Calculated properties

compound  symmetry  case  functional  remark  result
Mn2SiTeO7  Cm, monoclinic  -2.4% (001) biaxial strain, out-of-plane dimension fixed  PET-OMat-S (machine-learned potential)  -  energy relative to the unstrained cell 9.465 meV/atom; mean in-plane stress, positive in tension -5.400 GPa
TaCuAl10  R-3, rhombohedral  under uniaxial strain of -1% in the [0001] direction  EAM (force field)  doubtful: it relaxed to a cell whose proportions differ from the given one's by over 8%  energy relative to the unstrained cell 0.483 meV/atom; uniaxial stress, positive in tension -0.944 GPa
SnGeSeTe  P4mm  +1.5% uniaxial strain along [100]  SevenNet-l3i5 (machine-learned potential)  -  energy relative to the unstrained cell 0.378 meV/atom; uniaxial stress, positive in tension 0.266 GPa
TiSiO4  C2, monoclinic  +1% (001) biaxial strain  DFT-PBE  -  energy relative to the unstrained cell 1.857 meV/atom; mean in-plane stress, positive in tension 1.548 GPa
rock-salt ZnO  Fm-3m  +1% biaxial strain in the (001) plane  WC  doubtful: it includes the strain energy of another functional's geometry  energy relative to the unstrained cell 1.796 meV/atom
SnGeSc4Te8  C222, orthorhombic  +2% (001) biaxial strain  DFT-PBE  -  energy relative to the unstrained cell 5.709 meV/atom; mean in-plane stress, positive in tension 1.509 GPa
2H-GaAs  -  +1.5% (0001) biaxial strain  RPBE  -  energy relative to the unstrained cell 4.103 meV/atom; mean in-plane stress, positive in tension 1.895 GPa
Hg5SSe4  R3m, rhombohedral  under uniaxial strain of +2% in the [0001] direction  DFT-PBE  -  energy relative to the unstrained cell 2.118 meV/atom; uniaxial stress, positive in tension 1.127 GPa
ScInAlN3  P3m1  +5.4% shear strain between [1-100] and [0001]  PET-OMat-S (machine-learned potential)  -  energy relative to the unstrained cell 10.65 meV/atom; shear stress 5.859 GPa
YSc2N3  P-3m1, trigonal  under uniaxial strain of -0.8% in the [1-100] direction  PET-OMAD-S+D3(BJ) (machine-learned potential)  -  energy relative to the unstrained cell 0.850 meV/atom; uniaxial stress, positive in tension -2.917 GPa
CaMg2Sb2  P-3m1, trigonal  -0.75% (0001) biaxial strain  DFT (LDA)  -  energy relative to the unstrained cell 1.007 meV/atom; mean in-plane stress, positive in tension -0.811 GPa
Hf2ZrC2N  P3m1, trigonal  +2.4% (0001) biaxial strain, out-of-plane dimension fixed  PET-OMat-S (machine-learned potential)  -  energy relative to the unstrained cell 24.66 meV/atom; mean in-plane stress, positive in tension 12.56 GPa
zinc-blende GaN  F-43m  +0.8% biaxial strain in the (001) plane  GFN1-xTB (tight binding)  -  energy relative to the unstrained cell 0.770 meV/atom; mean in-plane stress, positive in tension 1.175 GPa
TaTiRu2Rh2Co2  Pmmm, orthorhombic  +1.2% (001) biaxial strain  PET-OMAD-S (machine-learned potential)  -  energy relative to the unstrained cell 4.478 meV/atom; mean in-plane stress, positive in tension 4.457 GPa
hexagonal CdS  -  +2% (10-10) biaxial strain, out-of-plane dimension fixed  DFT (LDA)  -  energy relative to the unstrained cell 7.928 meV/atom; mean in-plane stress, positive in tension 2.792 GPa
Ir4Pd4GeSi7  Pm, monoclinic  strained +1.5% in shear between [010] and [001]  PET-OMat-S (machine-learned potential)  -  energy relative to the unstrained cell 0.753 meV/atom; shear stress 1.076 GPa
CuInPCl  I212121, orthorhombic  -1% (001) biaxial strain  MACE-MPA-0 (machine-learned potential)  -  energy relative to the unstrained cell 0.351 meV/atom; mean in-plane stress, positive in tension -0.250 GPa
Cd4SeSTe2  Pm, monoclinic  +2.4% (001) biaxial strain, out-of-plane dimension fixed  PET-OMat-S (machine-learned potential)  -  energy relative to the unstrained cell 9.890 meV/atom; mean in-plane stress, positive in tension 1.956 GPa
Si3C2Ge  I-4m2, tetragonal  -3% (001) biaxial strain  DFT (LDA)  doubtful  energy relative to the unstrained cell 20.78 meV/atom
Al3GaAs4  P-43m, cubic  +4.5% (111) biaxial strain, out-of-plane dimension fixed  SevenNet-l3i5 (machine-learned potential)  -  energy relative to the unstrained cell 41.85 meV/atom; mean in-plane stress, positive in tension 5.692 GPa
IrCo3Si4  R3, rhombohedral  -1% (0001) biaxial strain  DFT-PBE  -  energy relative to the unstrained cell 2.939 meV/atom; mean in-plane stress, positive in tension -3.982 GPa
SiC7  P-43m, cubic  +1% (001) biaxial strain  PET-MAD-S 1.6 (machine-learned potential)  -  energy relative to the unstrained cell 3.573 meV/atom; mean in-plane stress, positive in tension 8.271 GPa
CdZnSn2O6  R3, rhombohedral  strained +3.38% in shear between [1-100] and [0001]  DFT-PBEsol  -  energy relative to the unstrained cell 1.191 meV/atom; shear stress 0.924 GPa
Zn4SnGeSi2N8  P1, triclinic  -1% (001) biaxial strain  PET-OMat-S (machine-learned potential)  -  energy relative to the unstrained cell 2.387 meV/atom; mean in-plane stress, positive in tension -3.292 GPa